We ran DFT-HSE06 on Sc2Hf2BiAs (Imma) (remark: doubtful: it includes the strain energy of another functional's geometry) and found that its mixing enthalpy with respect to P4/nmm ScHfBi and P4/nmm ScHfAs is 48.71 meV atom⁻¹.